First-principles data

Crystal	Space group	Theory	Remark	Formation enthalpy [eV per atom]
Cu2MgSi2O6	R-3	rSCAN	doubtful: it includes the strain energy of another functional's geometry	-1.99
ThRu2Ge2	I4/mmm	MS2	-	-0.73
CdZnSeTe	P3m1	PBE	-	-0.55
Ta3WNbC5	Imm2	WC	doubtful: it includes the strain energy of another functional's geometry	-0.50
PbCaSn2O6	P4/mmm	r²SCAN	doubtful: it includes the strain energy of another functional's geometry	-1.97
In4P3As	P3m1	PBE	-	-0.21
WMoS3Se	P3m1	LDA	doubtful: it includes the strain energy of another functional's geometry	-0.96
CaTlGaN2	Cm	PBE	doubtful: it includes the strain energy of another functional's geometry	-0.16